Computed values

* Zr6C2N3O (C2/m): GGA-PBEsol density of states within about 0.4 eV of the Fermi energy 0.271 states/eV per atom, G_Hill 156.9 GPa, VRH Young's modulus 387.6 GPa, highest Γ-point phonon frequency of the simulation cell 615.7 cm⁻¹, E_mix (ref. Zr₆C₅O and Zr₆N₅O, both C2/m) -32.21 meV/atom, Poisson's ratio (Voigt–Reuss–Hill average) 0.236
* tetragonal SrAg₆Sn₂ (P4/mmm), Pd_Ag (14-fold site), 1 of 24 replaced: HSE06 density of states within about 0.4 eV of the Fermi energy 0.259 states/eV per atom
* orthorhombic Pd₈Ga₂Ge (Immm), (001) facet, film thickness 11.4 Å: HSEsol vacuum work function 4.8 eV
* hexagonal Ti₄SiC₂Sb (P-6m2), Ti_Sb×, 32-site supercell, all Δμ = 0 relative to the elemental phases: HSE06 (remark: doubtful: it includes the strain energy of another functional's geometry) E_form 0.2 eV
* TiVS4 (I41md): LDA density of states within about 0.4 eV of the Fermi energy 0.613 states/eV per atom
* tetragonal Zr₅Zn (P4/mmm), (110) facet, film thickness 8.9 Å: HSEsol vacuum work function 4.0 eV
* tetragonal ZrNbNi₂Si₄ (P4mm): PBEsol+DMFT largest lasting magnetic moment of any d shell in the paramagnetic regime 0.125 μ_B, maximum short-time (τ = 0) d-shell moment 1.721 μ_B, quasiparticle mass enhancement 1.200
* Fe9Al15O32 (C2/m): r²SCAN (remark: not the ground state) density of states within about 0.4 eV of the Fermi energy 0.209 states/eV per atom, degree of spin polarisation around E_F -99.99 %, largest local magnetic moment (spin contribution) 3.648 μ_B
* TaPt (Pmma), (001) surface, 10.0 Å film: r²SCAN surface energy per unit area 2.5 J m⁻²
* orthorhombic LuScHfO₅ (Cmc2₁), Cl_O (site 2 of 5), 1 of 20 replaced: r²SCAN (remark: doubtful: two programs disagree under PBEsol) ΔE_sub 4.8 eV
* Sr2AuCu (P21/m), (010) surface, 8.9 Å film: r²SCAN vacuum work function 2.7 eV
* tetragonal PtPd₈ (I4/mmm), V_Pd× (next to 10 Pd and 2 Pt), 27-atom host supercell: r²SCAN average outward relaxation of the first-neighbor shell around the defect -0.047 Å, max. displacement of host atoms 0.071 Å
* rutile-type palladium difluoride (P4₂/mnm), (001) facet, film thickness 8.7 Å: r²SCAN average nearest-neighbour interatomic distance 2.000 Å, z_max − z_min of the slab's atomic positions 6.975 Å, shortest interatomic distance 1.971 Å
* HfMn6Ge6 (P6/mmm), neutral Mn-on-Ge antisite (site 1 of 3), 39-atom cell, from the pure elements: r²SCAN E_form 1.4 eV
* trigonal U₄ReOsAl₆ (P-3m1), (10-10) facet, film thickness 4.5 Å: rVV10 vacuum work function 3.8 eV
* hexagonal CaAu₂In (P6₃/mmc), Sn_In, 1 of 8 replaced: LDA density of states within about 0.4 eV of the Fermi energy 0.388 states/eV per atom